First-principles data

CsNO3 in P31
functional: LDA
length of lattice vector a: 10.461 Å
cell length c: 7.413 Å
measured: a = 10.95, c = 7.716 Å (II (trigonal), 298 K)